Crystal; Space group; Functional; K0 [GPa]
HfInZn; P6_3/mmc, #194; GGA-PBEsol; 112
RaSe3Sr2; P-3m1, #164; vdW-DF2; 37